DFT results

Compound  Symmetry  System  Functional  Surface energy [J/m2]
Hg4ZnS5(100) slab  I-4m2, tetragonal  4.1 Å thin film  DFT-PBEsol  0.22